{"formula": "CrRbP₂Se₃S₄", "sg": "C2, monoclinic", "xc": "r²SCAN+rVV10", "E_f [eV atom⁻¹]": -0.6}
{"formula": "AuPt₃Ba₂Ge₄", "sg": "P4̄m2, tetragonal", "xc": "r²SCAN", "E_f [eV atom⁻¹]": -0.7}
{"formula": "Al₂Fe₂₁B₆", "sg": "Fm3̄m, cubic", "xc": "r²SCAN", "E_f [eV atom⁻¹]": -0.2}
{"formula": "Sn₃Pd₂RhLa₃", "sg": "P6̄2m, hexagonal", "xc": "r²SCAN", "E_f [eV atom⁻¹]": -1.0}
{"formula": "CuAgBa₄O₆", "sg": "Cmcm, orthorhombic", "xc": "r²SCAN+U", "E_f [eV atom⁻¹]": -2.2}
{"formula": "La3PaS7", "sg": "Cmcm", "xc": "r²SCAN+rVV10", "E_f [eV atom⁻¹]": -2.3}
{"formula": "SrCa2Zn2", "sg": "P4/mbm", "xc": "r²SCAN", "E_f [eV atom⁻¹]": -0.2}
{"formula": "V2MoSiO6", "sg": "P1", "xc": "r²SCAN+U", "E_f [eV atom⁻¹]": -2.4}